First-principles data

crystal & symmetry & system & theory & result \\
\hline
double perovskite Ba₂MnO₆W & - & - & r2SCAN+U & volume 13.9 Å³/atom \\
Y3GeTaCl5 & Pm & - & r2SCAN+rVV10 & volume 24.4 Å³/atom \\
Gd₂IrO₅ & P2₁/c & - & r2SCAN+rVV10 & density 10.19 g/cm³; energy above competing phases 65 meV/atom; cohesive energy 6.49 eV/atom; states at Fermi level 0.32 per eV per atom \\
LaYMgO4 & P21/c & - & r²SCAN & theoretical band gap 4.72 eV \\
(211)-oriented MnN₃Th surface & Pm3̄m & - & GGA-PBEsol & surface energy 0.66 J/m2 \\
BaCu₂S₃Sr & P2₁2₁2₁ & - & HSE & magnetic moment 0.00 μB/atom \\
Mg₂N₄SiZn₂ & Pbca & nonmagnetic calculation & r²SCAN & formation energy -0.76 eV/atom \\
Fe₅Ga₃ & I4/mmm & - & r²SCAN & gain of a spin spiral over the lowest collinear order 0.0 meV per magnetic atom; twist of the spin spiral 0 ° per nm; angle from collinear of the spiral's nearest spins that turn 0.00 °; share of a twist's cost that competing couplings take away 55 % \\